Simulation summary

We ran DFT-PBEsol on YCrF6 [R-3] (-4.5% biaxial strain in the (0001) plane) and found that its wavenumber of the lowest-lying optical phonon at the Brillouin zone centre (negative if imaginary) is 77.84 cm⁻¹.
We ran BEEF-vdW on PbTaF6 [R-3] (remark: doubtful: it includes the strain energy of another functional's geometry) and found that its ΔE_f is -2.9 eV per atom.
When PtTa [No. 63] is calculated with WC, the D(E) averaged from about 0.2 eV below to about 0.2 eV above E_F is 0.903 states/eV per atom and the average Fermi velocity is 3.178 10⁵ m/s.
When Heusler Co2MnSb [Fm-3m] (at 6 GPa) is calculated with SCAN+rVV10, the net magnetic moment μ is 1.5 μ_B/atom.
We ran DFT-HSE06 on Cs3PS3 [No. 160] (uniaxial strain ∥ [1-100]: +1.5%) and found that its calculated E_g is 3.3 eV.
We ran DFT-r2SCAN on Sn3InRh2 [No. 42] and found that its D(E) averaged from about 0.4 eV below to about 0.4 eV above E_F is 0.422 states/eV per atom, its shear modulus (VRH average) is 53.53 GPa, its E_Hill is 139.9 GPa, its highest phonon frequency at q = 0 for the cell used in the calculation is 224.7 cm⁻¹, its Poisson's ratio from the Hill-averaged bulk and shear moduli is 0.307 and its longitudinal wave speed c_L in a polycrystal is 4.491 km s⁻¹.
We ran DFT-HSE06 on CoIr3 [No. 221] (cell parameters taken from Ir3Rh) (remark: without LO-TO splitting) and found that its highest-frequency Γ mode without LO–TO splitting is 206 cm⁻¹.
We ran DFT-PBEsol on InAsS [No. 11] (uniaxial strain ∥ [100]: +0.8%) and found that its mean atomic volume is 21 Å³ per atom.